We ran PBEsol on RuPt₄Zn (space group P4/mmm, no. 123) and found that its mean atomic volume is 14.4 Å3/atom.
We ran MACE-MPA-0 (machine-learned potential) on MgSc₄Co₅ (space group P4/mmm, no. 123) and found that its mean atomic volume is 15.0 Å3/atom.